Computed values

formula	symmetry	method	result
Mg3TaPt12	P4/mmm	r2SCAN	energy width ΔE of the hyperbolic window 0.00 eV; mean ε2 over 800–2500 nm (interband only, no Drude term) 39
Na2Cd2F7	Cmmm	r2SCAN	Cd 4d electron count per atom (filled states) 9.9; cadmium 4d band centre (filled states only, Fermi level at zero) -4.96 eV; F 2p electron count per atom (filled states) 5.7; fluorine 2p band centre (filled states only, Fermi level at zero) -1.54 eV